First-principles data

At the r2SCAN+rVV10 level, the etch step Cl2(g) → Cl (on 1 Hf and 1 O) + Cl (on 1 Hf), with the surface's Hf-O parted (Cl2 breaking its Cl-Cl bond) on pristine monoclinic HfO<sub>2</sub>(-111) (1.31 nm² slab cell) shows a ZPE correction to the adsorption energy before reaction of 0.03 eV and a ZPE correction to the reaction energy (separated reactants → product) of 0.04 eV.
At the RPBE//rev-vdW-DF2 level, the reaction WOF4(g) + 3 H2(g) → W(s) + H2O(g) + 4 HF(g) (remark: this method missed its lab check, putting depositions too far uphill) shows a ΔE<sub>elec</sub> of reaction of 2.08 eV, a free energy of reaction, ΔG<sub>r</sub>, at 200 °C and a partial pressure of 1 bar for each gas of 1.66 eV, a free energy of reaction, ΔG<sub>r</sub>, at 300 °C and a partial pressure of 1 bar for each gas of 1.48 eV and a free energy of reaction, ΔG<sub>r</sub>, at 400 °C and a partial pressure of 1 bar for each gas of 1.31 eV.
At the HISS level, N vacancy close to the GaN(0001)/HfO<sub>2</sub> interface (GaN side of interface 1, the Ga-face (0001) of GaN facing HfO<sub>2</sub>, 1.5 Å in, 4 Ga neighbours) (remark: one site in one model; one charge is only metastable; the defect moves or rebonds away from this site; includes a wider rearrangement of the stack; the same calculation in HSE06 missed its lab check) shows an ε(+1/0) − E<sub>VBM</sub>, GaN of 5.33 eV and an ε(+1/-1) − E<sub>VBM</sub>, GaN of 4.25 eV.
At the PBEsol on r2SCAN geometries level, Ir on Ta's site in amorphous Ta50N32O18 (mean over sites) (remark: not checked against measurements; a learned potential made the glass; only 2 sites gave a value; sites were chosen for an easy hop of the host's atom) shows a vacancy binding energy, E<sub>b</sub>, with a neighbouring Ta vacancy (positive if attractive) of -0.20 eV.
At the r2SCAN on r2SCAN+rVV10 geometries level, the reaction Ca-O + H2 → Ca-H + H-O of one molecule with one Ca-O bond in amorphous CaMgSi2O6 (at one 2.36 Å bond picked as typical, with the attacked Ca bonded to 6 O, and the leaving O to 1 Si, 1 Mg and 1 Ca at angles of 104° and 129° to the bond) (remark: barely checked against measurements; a learned potential made the glass; probably about 0.2 eV too low, to judge by coupled cluster on molecules; the search is unsure in glasses with a metal; the attacked bond doesn't fully break) shows an E(TS) − E(free molecule) − E(empty glass) of 2.67 eV and an activation energy E<sub>a</sub> from the lowest-energy pre-reaction state at the bond of 2.58 eV.
According to r2SCAN on r2SCAN+rVV10 geometries, the reaction Ge-Se + HBr → Ge-Br + H-Se of one molecule with one Ge-Se bond in amorphous GeSe2 (at one 2.51 Å bond picked as typical, with the attacked Ge bonded to 3 Se and 1 Ge, and the leaving Se to 3 Ge at angles of 105° and 111° to the bond) (remark: barely checked against measurements; a learned potential made the glass; probably about 0.2 eV too low, to judge by coupled cluster on molecules; the highest of 2 saddles; a higher saddle may lie on the way) has an E(TS) − E(free molecule) − E(empty glass) of 1.16 eV and an activation energy E<sub>a</sub> from the lowest-energy pre-reaction state at the bond of 1.38 eV.
According to transition-state theory with Eckart tunneling on CCSD(T)//ωB97X-D3(BJ), the gas-phase reaction HfH(CH<sub>3</sub>O)<sub>3</sub> + H<sub>2</sub> → HfH<sub>2</sub>(CH<sub>3</sub>O)<sub>2</sub> + CH<sub>3</sub>OH (remark: the same calculation in ωB97M-V missed its lab check on rates; its basis overbinds saddles with such heavy atoms, so the barrier is probably too low) has a log10 of the high-pressure-limit rate constant (cm³ molecule⁻¹ s⁻¹) at 100 °C of -32.1, a log10 of the high-pressure-limit rate constant (cm³ molecule⁻¹ s⁻¹) at 200 °C of -27.3, a log10 of the high-pressure-limit rate constant (cm³ molecule⁻¹ s⁻¹) at 300 °C of -24.5 and a log10 of the high-pressure-limit rate constant (cm³ molecule⁻¹ s⁻¹) at 400 °C of -22.5.
According to HISS, oxygen vacancy with 2 incorporated hydrogen atoms near the interface of amorphous La<sub>2</sub>O<sub>3</sub> on amorphous SiO<sub>2</sub> (1.6 Å into the a-SiO<sub>2</sub> from interface 1) (remark: one site in one model; a metastable level in HSE06; the passivant doesn't stay bonded at the defect; the defect moves or rebonds away from this site; an unsure charge correction; its depth differs with its charge; the same calculation in HSE06 missed its lab check) has a (+4/+2) charge transition level above the a-La<sub>2</sub>O<sub>3</sub> VBM of 3.78 eV.